HSE06-D3(BJ)//r2SCAN+rVV10 with a CCSD(T) cluster correction run on F/Si(111), reaction H2(g) + F* → H* + HF(g) (exchange with a surface group; the two bonds swap partners) at a surface Si atom, surface cell area 1.15 nm² (remark: not checked against measurements) finished: Ea from the adsorbed state = 2.45 eV, apparent barrier referenced to separated reactants = 2.41 eV, reverse barrier from the adsorbed products = 1.75 eV
ωB97M-V//ωB97X-D3(BJ) run on gaseous Hf(O)H⁻, anion of: hydridooxohafnium finished: multiplicity of the most stable spin state = 1
r2SCAN-D4//ωB97X-D3(BJ) run on dissociative electron ionisation of isolated GeH₃(NH₂) (products: GeH₃, NH₂⁺, 2 e⁻) (remark: not checked against measurements) finished: thermochemical threshold Eth(0 K) = 14.39 eV
r2SCAN+rVV10//rev-vdW-DF2 run on the reaction N2H4* → NH2NH* + H* on Rh(111) precovered with 2.0 CH2CHCH2 per nm², 1.01 nm² cell (remark: the same calculation in rev-vdW-DF2 missed its lab check on clean surfaces' barriers; the slab's lower magnetic state isn't used) finished: activation energy (Ea) relative to the adsorbed reactant state = 0.70 eV, Ea,rev (from separately adsorbed products) = 1.29 eV, ETS(covered) − ETS(clean), both relative to the gas phase = 0.22 eV
DFT (LDA) run on Pca2₁ Hf₀.₅Zr₀.₅O₂ with 6.25% Al on cation sites, compensated by vacancies on 1.56% of O sites, (111) film with εxx = εyy = -1% in the film plane, one quasirandom Hf₁₅Zr₁₅Al₂O₆₃ supercell, monodomain, index 1 for the long axis, index 3 for the polarization direction relative to fluorite (remark: not checked against measurements) finished: e33 = -1.87 C/m2, e31 = -1.07 C/m2, e32 = -1.74 C/m2, e15 = -0.13 C/m2, e24 = 0.88 C/m2
PBE0-D3(BJ)//ωB97X-D3(BJ) run on gas-phase dissociative ionization e⁻ + LaCl3(NHMe2) → LaCl2(NHMe2) + Cl⁺ + 2 e⁻ (remark: not checked against measurements) finished: thermochemical threshold Eth(0 K) = 18.55 eV
a collision-limit estimate on PBE0-D3(BJ) run on gas-phase reaction GaCl2(dmae) → GaCl2 + dmae, dmae: 2-dimethylaminoethoxo (remark: not checked against measurements) finished: maximum possible log10 k∞ at 200 °C, k∞ in s⁻¹ = -27.3, maximum possible log10 k∞ at 300 °C, k∞ in s⁻¹ = -18.9, maximum possible log10 k∞ at 400 °C, k∞ in s⁻¹ = -13.0
optB88-vdW//rev-vdW-DF2 run on reaction Co(EtCp)* + H* → Co* + EtCpH* on Si-terminated CoSi2(111), EtCpH: 1-ethylcyclopentadiene (remark: this method puts whole depositions too far uphill) finished: ΔEr (each adsorbed species calculated separately) = 1.03 eV
LAK on r2SCAN geometries run on amorphous In-Ga-Zn oxide (In:Ga:Zn = 5:1:3), Zn atom (bonded to 4 O; 3.83 Å from the defect) at an O vacancy (charge +2; the missing O was bonded to 3 In and 1 Zn; nearest metals In at 2.3 Å, In at 2.3 Å, Zn at 2.6 Å, In at 2.6 Å and In at 3.7 Å) (remark: such values missed their lab check; a learned potential made the glass; the sign means little, as η is near 1) finished: C_Q(⁶⁷Zn) = 18.5 MHz
ωB97M(2)//PBE0-D3(BJ) run on the gas-phase reaction AlCl → Al + Cl (remark: not checked against measurements) finished: bond dissociation energy at 298 K (as an enthalpy) = 508.2 kJ/mol
B3LYP-D4/C-PCM run on second intermediate in the aqueous cleavage of the Si-O bond of Si(OSiH3)3-OH (a cluster model of SiO2) by NH2OH (by its O), 3 further explicit waters, etchant at 1 mol/L, associative path; at this point: adduct finished: Si–O(leaving group) distance = 1.888 Å
LAK ΔSCF on r2SCAN geometries run on amorphous InGaZnO4 of low density (5.24 g/cm³), O atom (neighbours Ga at 1.92 Å (which has 4 O), In at 2.16 Å (4 O), In at 2.37 Å (6 O), Zn at 2.37 Å (4 O); 2.19 Å from the defect) at an O vacancy (charge +2; the missing O was bonded to 1 In and 2 Ga; nearest metals Ga at 1.9 Å, Ga at 2.0 Å, In at 2.6 Å, In at 3.0 Å and Zn at 3.5 Å) (remark: not checked against measurements; a learned potential made the glass; without the cell's charged background, about 0.2 eV higher per unit of positive charge) finished: core-electron binding energy shift ΔCEBE of O 1s from the O mean in the defect-free film = 0.59 eV
ωB97X-D3(BJ) run on RhH(CO)₂···SiH₃SiH₂Cl product complex formed by gas-phase ligand exchange between RhCl(CO)₂ and Si₂H₆, multiplicity: singlet finished: r(Rh–Cl) of the scissile bond = 3.44 Å, MBO of the Rh–Cl bond that breaks in the reaction = 0.06, r(Si–H) of the scissile bond = 2.47 Å, MBO of the Si–H bond that breaks in the reaction = 0.09, separation of the rhodium and hydrogen atoms between which the reaction forms a bond = 1.59 Å, Mayer bond order (MBO) of the Rh–H bond created during the reaction = 0.76
DFT-PBEsol run on cubic Cu in Fm-3m, substitutional fluorine (remark: not checked against measurements) finished: relative formation energy of F (most stable site = 0) = 0.00 eV
ωB97M-V//ωB97X-D3(BJ) run on the gas-phase dissociation CH2FCF3⁻ (much stretched) → CF3⁻ + CH2F, parent molecule: 1,1,1,2-tetrafluoroethane (remark: not checked against measurements; the ion is at best metastable) finished: 0 K dissociation energy = 1.79 eV
scalar-relativistic r2SCAN run on pair of neutral Mg and La atoms in vacuum, pair potential normalized to the Coulomb repulsion of the bare nuclei, lowest electronic state obtained (remark: not checked against measurements; r2SCAN's free La atom has a configuration that isn't the lowest in CCSD(T)) finished: screening function at r = 1.5 Å = 0.00351, screening function at r = 1.6 Å = 0.00265, screening function at r = 1.8 Å = 0.00151, screening function at r = 2 Å = 0.000869, screening function at r = 2.2 Å = 0.000471, screening function at r = 2.4 Å = 0.000192
DFT (LDA) run on Ca/Ta co-substituted wurtzite AlN with cation-site fractions of 8.33% Ca and 4.17% Ta, fully relaxed, single Al₄₂Ca₄Ta₂N₄₈ SQS, single domain (remark: not checked against measurements) finished: elastic constant C11 = 333 GPa, elastic constant C12 = 139 GPa, elastic constant C13 = 123 GPa, elastic constant C33 = 287 GPa, elastic constant C44 = 99 GPa
ωB97M-V//ωB97X-D3(BJ) run on the gas-phase dissociation W(O)H⁻ → WH⁻ + O (remark: not checked against measurements) finished: 0 K dissociation energy = 7.60 eV
optB86b-vdW run on a parallel bilayer of Bi2Se3 on InSe in AbbA BcAbC stacking, sites lettered from the bottom, anions in capitals, strained to a common lattice (remark: not checked against measurements) finished: VB edge position relative to E_vac on the upper side = -5.774 eV, energy of the conduction band bottom with the top-side vacuum level set to zero = -5.021 eV
DFT (r2SCAN) run on defect complex V_O + 2 F near the heterointerface of an amorphous Al₂O₃ film on amorphous In₃GaZn₂O₈, depth in a-In₃GaZn₂O₈ = 2.6 Å, relative to interface 1 (remark: one site in one model; the defect moves or rebonds away from this site; a lower structure may be missing; not checked against measurements) finished: passivation reaction energy referenced to F₂ molecules, with the Fermi level at mid-gap of amorphous In₃GaZn₂O₈ (negative = exothermic) = -6.72 eV, passivation reaction energy using 2 HF as the source and giving off H₂ (negative for exothermic), with EF at mid-gap of amorphous In₃GaZn₂O₈ = -1.08 eV
RPBE//rev-vdW-DF2 run on layer of N adatoms on the (110) surface of RhAl with mixed Al-Rh termination, 1.01 nm² surface supercell (remark: not checked against measurements; the surface itself rearranges) finished: E_form per adsorbate (mean, 5.9 nm⁻², N₂(g) reference) = 0.71 eV, E_form per adsorbate (mean, 7.9 nm⁻², N₂(g) reference) = 0.81 eV, E_form per adsorbate (mean, 9.9 nm⁻², N₂(g) reference) = 0.83 eV, E_form per adsorbate (mean, 11.9 nm⁻², N₂(g) reference) = 0.91 eV
rev-vdW-DF2//r2SCAN+rVV10 run on amorphous-phase HfO₂, θ(F) = 6.7 nm⁻², reaction Hf* + F* + Hacac(g) → Hf(acac)* + HF(g) at a top Hf atom (originally bonded to 5 F and 1 O), surface unit cell of 1.19 nm² (remark: not checked against measurements; a state may be metastable; one patch of a glass that a learned potential made; the surface is metastable, as it has a lower form) finished: reaction energy of the ligand's uptake = -0.33 eV
DFT (r2SCAN) run on 4H-SiC in P63mc, interstitial Ta, net spin 1 μB at charge 0 and 0 μB at charge -1 (remark: this method missed its lab check) finished: (0/−) thermodynamic transition level above the valence band edge = 2.34 eV, (0/−) thermodynamic transition level below the conduction band edge = 0.26 eV
DFT (r2SCAN) run on amorphous mixed oxide of indium, gallium and zinc in the atomic proportions 4:2:3, In atom (bonded to 6 O; 2.83 Å from the defect) at interstitial H (charge +1; as a hydroxyl; nearest metals Ga at 2.4 Å, In at 2.7 Å, Ga at 2.8 Å, In at 2.8 Å and In at 2.8 Å) (remark: such values missed their lab check, which had only other elements; a learned potential made the glass) finished: ¹¹⁵In NQCC (C_Q) = -145 MHz, η (EFG) = 0.82
r2SCAN + T-matrix and Boltzmann transport run on cubic BN, nitrogen-site fluorine, uncharged defects, concentration 1×10^20 cm^-3 (remark: this method missed its lab check; rough, as a distortion around the defect is nearly unstable) finished: κ_lat(200 K) = 464 W/m-K, κ_lat(400 K) = 293 W/m-K, κ_lat(600 K) = 250 W/m-K
HSE06 on r2SCAN geometries run on zinc-blende SiC (3C, F-43m) with 3.7% Bi substitution on the C sublattice (1.8×10²¹ dopants/cm³), periodically doped with neutral impurities, r2SCAN cell parameters from before doping, excluding SOC (remark: not checked against measurements) finished: Fermi velocity relative to that of the undoped band, corrected for supercell zone folding = 1.05, unfolded spectral weight at the Fermi level = 74 %, Bi-derived fraction of the band at the Fermi level EF = 5.5 %, replaced-atom character of the undoped band at the Fermi surface = 1.2 %
r2SCAN+rVV10 run on GaN (wurtzite), Sc content 41.7% of cation sites, uniform switching path through layered-hexagonal, (0001) film, ε_biax = +1%, one quasirandom Ga₂₈Sc₂₀N₄₈ cell finished: volume per cation site (TS) = 23.10 Å³, axial ratio c/a of the saddle-point configuration = 1.399, calculated VBM–CBM gap (at the transition state) = 2.1 eV
ωB97M-V/SMD//B3LYP-D4 with 12 explicit outer waters run on [Zn(OH)₃(H₂O)]⁻ in aqueous solution, T-4 geometry, singlet spin state finished: ⟨Σq_IAO⟩ of the outer waters = -0.45 e
PBEsol + Kubo-Greenwood run on cubic AlOs in Pm-3m, randomly distributed Al vacancies, 12% of Al sites, equivalent to 6.1 per 100 total lattice sites, no thermal vibrations, isotropic average (remark: not checked against measurements; spin-orbit coupling, which is left out, would probably raise it) finished: residual electrical resistivity = 42.4 μΩ cm, ρ_res/c (c = defect concentration) = 6.9 μΩ cm per % of sites
r2SCAN ΔSCF run on amorphous mixed oxide of indium, gallium and zinc in the atomic proportions 1:3:6, O atom (neighbours Ga at 1.84 Å (which has 3 O), Ga at 1.87 Å (4 O), Zn at 1.97 Å (5 O); 2.88 Å from the defect) at an O vacancy holding two H (charge 0; as two H on metals; the missing O was bonded to 1 In, 1 Ga and 1 Zn; nearest metals Ga at 2.2 Å, Zn at 2.2 Å, In at 2.3 Å, Zn at 3.3 Å and Zn at 3.5 Å) (remark: not checked against measurements; a learned potential made the glass) finished: core-electron binding energy shift ΔCEBE of O 1s from the O mean in the defect-free film = 0.26 eV
ωB97M(2) with measured sublimation enthalpies and rev-vdW-DF2's formation energy of the solid run on the reaction Ni(acac)2(g) + 2 SiH3N(CH3)2(g) → NiSi2(s) + 2 CH3NCH2(g) + 3 C2H2(g) + 4 CO(g) + 8 H2(g), acac: acetylacetonate (remark: the same calculation in ωB97M-V missed its lab check) finished: reaction enthalpy at 298 K = 12.33 eV
DFT-PBEsol run on rutile TiO2 with 2 Ga for Ti and 1 O vacancy in 8 formula units, lowest arrangement found, (110) film at -2% biaxial strain, space group Cm (remark: not checked against measurements; for one orientation of the dopants) finished: frequency of the lowest optical mode at Γ in the 23-atom cell without LO-TO splitting = 59 cm⁻¹, highest long-wavelength optical phonon frequency (23-atom cell, no longitudinal-transverse splitting) = 866 cm⁻¹